PBE+U predicts that VAg3Li4O6 (R3, no. 146) has an energy of formation of -1.5 eV/atom.
DFT-r2SCAN predicts that AuIn2Sb (F-43m, no. 216) has a density of 9.315 g/cm³, a mean distance to the nearest neighbour of 3.166 Å, a lattice constant a of 7.313 Å and a mean distance from the In site to its 8 nearest neighbours of 3.166 Å.
DFT-PBEsol predicts that Cu2FeGeSe4 (I-42m) (on the lattice of Cu2FeSnSe4) has a theoretical band gap of 0.0 eV.
In experiments on Mg2Sn (Fm-3m), the Debye temperature is 240 K. DFT-PBE predicts that cubic dimagnesium stannide (remark: doubtful) has a longitudinal speed of sound in a polycrystal of 4.743 km/s, a transverse speed of sound in a polycrystal of 2.867 km/s and an elastic Debye temperature of 316.1 K.
Stillinger-Weber (force field) predicts that a sheet of Mo2SeS3 (+1.6% biaxial strain in its plane) has an energy relative to the unstrained cell of 5.756 meV/atom and a mean in-plane stress, positive in tension of 1.907 N/m.
PBE+D3(BJ) gives In2GaAl3N6 (Cm) a mean electron mass of 0.20 m_e.
vdW-DF-cx predicts that an atomically thin sheet of TiSe2 (titanium(IV) selenide) has a density of states within about 0.2 eV of the Fermi level of 0.255 states/eV per atom.
PBE0@PBE predicts that cubic potassium cadmium trifluoride (at 3 GPa) has a theoretical band gap of 5.9 eV.
PBE+D3 gives 2H-tin(IV) sulfide (P-3m1, no. 164) (under uniaxial strain of -2.4% in the [1-100] direction) a volume of 23 Å³/atom.
DFT-PBEsol gives monoclinic hafnium dioxide (biaxially strained by -1.2% in the (001) plane) a mean in-plane stress, positive in tension of -5.427 GPa.
In the lab, unstrained Ga0.2In0.8P (alloy, F-43m) shows a band gap of 1.54 eV (single crystal, 300 K, direct, absorption). HSE06@PBE gives In4GaP5 (Imm2) (+1.5% uniaxial strain along [001]) a theoretical smallest direct gap of 1.411 eV.
DFT-PBEsol gives Sn8AuAg (C222, no. 21) a density of 8.364 g/cm³, a mean distance to the nearest neighbour of 2.859 Å, a lattice constant a of 6.506 Å, a lattice constant b of 11.68 Å, a lattice constant c of 6.558 Å and a mean distance from the Ag site to its 8 nearest neighbours of 2.880 Å.